Calculated properties

With rev-vdW-DF2, we obtain for Co on Hf's site in free-standing monolayer 1T-HfS2 a charge state with the lowest formation energy at midgap EF of -1 e.
With dielectric-dependent range-separated hybrid r2SCAN, we obtain for W substituting for Pt in free-standing monolayer 1T-PtSe2 a charge state with the lowest formation energy at midgap EF of 0.00 e, a most positive stable charge state of 1 e and a lower limit of the stable charge-state range of -1 e.
With r2SCAN+rVV10, we obtain for Ti-site Hf in free-standing TiS3 single layer a charge state with the lowest formation energy at midgap EF of 0.00 e.
With HSE06, we obtain for substitutional defect Ti_Se in an unsupported 2H-WSe2 sheet one monolayer thick (remark: a charge is only barely stable) a charge state with the lowest formation energy at midgap EF of 0.00 e, a most positive stable charge state of 1 e and a lower limit of the stable charge-state range of -1 e.
Calculations on Al atom occupying the N lattice site of a freestanding h-BN single layer with HSE06 (remark: a further charge may be stable) yield a charge state with the lowest formation energy at midgap EF of 0.00 e, a most positive stable charge state of 1 e and a lower limit of the stable charge-state range of -1 e.
With dielectric-dependent range-separated hybrid r2SCAN, we obtain for substitutional defect Cr_Mo in an unsupported 2H-MoSe2 sheet one monolayer thick a charge state with the lowest formation energy at midgap EF of 0.00 e, a most positive stable charge state of 1 e and a lower limit of the stable charge-state range of -1 e.
With HSE06, we obtain for Ru adatom on free-standing monolayer 2H-MoTe2 a charge state with the lowest formation energy at midgap EF of 0.00 e, a most positive stable charge state of 1 e and a lower limit of the stable charge-state range of -1 e.
Calculations on substitutional defect (OH)_S in an unsupported 2H-MoS2 monolayer with rev-vdW-DF2 yield a charge state with the lowest formation energy at midgap EF of 1 e.
With HSE06, we obtain for substitutional defect Pd_S in an unsupported 2H-WS2 sheet one monolayer thick (remark: a charge is only barely stable) a charge state with the lowest formation energy at midgap EF of 0.00 e, a most positive stable charge state of 0.00 e and a lower limit of the stable charge-state range of -1 e.
With HSE06, we obtain for freestanding 1T-SnS2 monolayer with one O adatom a charge state with the lowest formation energy at midgap EF of 0.00 e, a most positive stable charge state of 2 e and a lower limit of the stable charge-state range of 0.00 e.
Calculations on free-standing InSe monolayer with an Na adatom with HSE06 yield a charge state with the lowest formation energy at midgap EF of 1 e, a most positive stable charge state of 1 e and a lower limit of the stable charge-state range of 0.00 e.